compound; space group; case; functional; result
Sr-Rh-Sn-Bi compound Sr₂Rh₄Sn₃Bi; P4̄m2; neutral missing Sr atom (v_Sr), 30-atom simulation cell; DFT-HSE06; D(E) averaged from about 0.4 eV below to about 0.4 eV above E_F 0.417 states/eV per atom
molybdenum zinc oxide Mo₂ZnO₄; P1̄; -; DFT-PBEsol; D(E) averaged from about 0.4 eV below to about 0.4 eV above E_F 0.343 states/eV per atom
Fe-Rh-Pt compound Fe₅RhPt₂; I4/mmm; Ni incorporated on the Rh sublattice (Ni_Rh), 1-in-4 replacement; DFT-PBEsol; "D(E) averaged from about 0.4 eV below to about 0.4 eV above E_F 1.151 states/eV per atom; near-E_F spin polarization -17.18 %; total magnetization of the cell 57.18 Bohr magnetons; largest local spin magnetic moment μ_spin 2.727 Bohr magnetons"
barium nickel germanide BaNiGe; Pnma; -; DFT-PBEsol; D(E) averaged from about 0.4 eV below to about 0.4 eV above E_F 0.600 states/eV per atom
Ta-V-W-Mo compound TaVW₄Mo₂; P4̄m2; neutral Ta antisite on the vanadium site (Ta_V), 32-atom simulation cell; DFT-PBEsol; D(E) averaged from about 0.4 eV below to about 0.4 eV above E_F 0.448 states/eV per atom
Co-Pd-Ni compound Co₂Pd₃Ni; Cm; -; DFT-HSE06; "D(E) averaged from about 0.4 eV below to about 0.4 eV above E_F 0.350 states/eV per atom; near-E_F spin polarization -31.73 %"
Mg-Ir-Al compound Mg₂IrAl₃; R3̄m; neutral Mg antisite on the Al site (Mg_Al), 24-atom simulation cell; DFT-PBEsol; D(E) averaged from about 0.4 eV below to about 0.4 eV above E_F 0.339 states/eV per atom
NbCs₂ClI₅; I4mm; neutral missing I atom (v_I) (site 2 of 2), 36-atom simulation cell; mBEEF; D(E) averaged from about 0.4 eV below to about 0.4 eV above E_F 0.707 states/eV per atom